Calculated properties

gallium mononitride, pair made of a Ga vacancy and Sc replacing Ga, charge 0, spin 3/2, about Cs symmetry, nucleus: Ga with 4 N at 1.93 to 1.95 Å, 1.93 Å from the atom with the most spin, mean of 2 alike by DD-PBE0 on HSE06 geometries (remark: the isotropic part lacks core polarization) -> ⁶⁹Ga isotropic hyperfine coupling -31.9 MHz, anisotropic part (A∥ − a_iso)/2 of the ⁶⁹Ga hyperfine interaction 0.24 MHz